First-principles data

| Crystal | Symmetry | Theory | Result |
|---|---|---|---|
| Ag2In | I4/mmm, no. 139 | DFT (r2SCAN) | resistivity times mean free path along worst axis 11.5 ×10⁻¹⁶ Ω m² |
| Y2MgIr3Ga4 | P-4m2 | DFT (r2SCAN) | resistivity times mean free path along worst axis 59.8 ×10⁻¹⁶ Ω m² |
| IrNiPdRh | P4mm, no. 99 | DFT (r2SCAN) | resistivity times mean free path along worst axis 13.4 ×10⁻¹⁶ Ω m² |
| Fe2Rh3 | I4/mmm, no. 139 | DFT (r2SCAN) | resistivity times mean free path along worst axis 22.4 ×10⁻¹⁶ Ω m²; spin polarisation of current 66 % |